Within HSE06, the (Se$_{Si}$–Te$_{Si}$) defect complex in diamond cubic Si (net spin 1 μB at charge +1 and 0 μB at charge 0) (remark: depends on the cell's size; such barriers missed their lab check, and real ones can be far lower) is found to have a Marcus capture barrier (electron capture at charge +1) of 0.11 eV.
Within HSE06, La$_{Hf}$ in ferroelectric orthorhombic HfO$_{2}$ (net spin 3 μB at charge +2 and 2 μB at charge +1) (remark: the same atoms are lower as another defect; the spin is unsure; from an extrapolated curve; such barriers missed their lab check, and real ones can be far lower) is found to have a Marcus capture barrier (hole capture at charge +1) of 0.15 eV.
Within r²SCAN, the (B$_{Si}$–Mg$_{Si}$) defect complex in 4H-SiC (on the quasi-cubic site of Si and the quasi-cubic site of Si, net spin 2 μB at charge -1 and 1 μB at charge -2) (remark: the spin is unsure; such barriers missed their lab check, and real ones can be far lower) is found to have a Marcus capture barrier (hole capture at charge -2) of 0.31 eV.